Simulation summary

Within r2SCAN0, theta-Al₂O₃ is found to have an E_form of -3.4 eV per atom. In the lab, Al2O3 (rhombohedral, R-3c) shows a formation enthalpy of -1675.7 kJ/mol (298 K). Within DFT (r2SCAN), orthorhombic K₂NiO₃ (Cmcm) is found to have a largest local moment of 1.79 μ_B and a spontaneous magnetization of 0.00 T. triclinic LiFe(AsO₄)(OH) (P1̄) was studied in r2SCAN+U+rVV10, where its largest local moment equals 4.06 μ_B, its spontaneous magnetization equals 0.00 T and its ferromagnetic stabilization energy relative to the lowest competing magnetic order equals -47 meV per magnetic atom. tetragonal Sr₃Fe₂O₅Cl₂ (I4/mmm) was studied in r2SCAN+U+rVV10, where its ρ_calc equals 4.75 g/cm^3 and its energy relative to competing phases equals -21 meV/atom. rhombohedral ScVF₆ (R3̄) was studied in r2SCAN+U, where its volume equals 14 Å^3/atom. Within r2SCAN+rVV10, monoclinic BiBr (C2/m) is found to have an E_form of -0.5 eV per atom. Within r2SCAN+D4, monoclinic (H₃O)Cl₂ (C2/m) is found to have a net magnetic moment μ of 0.0 μ_B/atom. rhombohedral CoFe₂V₃O₈ (R3̄m) was studied in DFT (r2SCAN), where its ρ_calc equals 5.14 g/cm^3, its energy relative to competing phases equals 15 meV/atom, its atomization energy per atom equals 5.75 eV per atom and its total DOS at the Fermi energy equals 0.33 per eV per atom.